First-principles data

[RPBE//rev-vdW-DF2] CH3C(O)CC(CH3)O adsorbed on the Mo(110) surface (remark: the same calculation in rev-vdW-DF2 missed its lab check): reaction energy to form it from the gases CH4, H2O and H2 = 4.81 eV
[RPBE//rev-vdW-DF2] CH3NHCCH2 adsorbed on Ru(0001) (remark: the same calculation in rev-vdW-DF2 missed its lab check): reaction energy to form it from the gases CH4, NH3 and H2 = 3.50 eV
[r2SCAN+rVV10//rev-vdW-DF2] Rh(CH2CHCH2)2 adsorbed on Rh(111) (remark: the same calculation in rev-vdW-DF2 missed its lab check; the slab's lower magnetic state isn't used): E_f [reference phases: Rh(s), CH4(g), H2(g)] = 5.27 eV
[HISS] low-density amorphous InGaZnO4 (5.24 g/cm³) containing one interstitial N2 molecule, at a site beside a void where it rests at charge 0 as an N2 molecule, with N bonded to no metal, and N bonded to no metal, Fermi level at the conduction band minimum, against N2 gas (remark: a learned potential made the glass; not checked against measurements; without dispersion; one site in one model): defect formation energy, q = 0 = 0.34 eV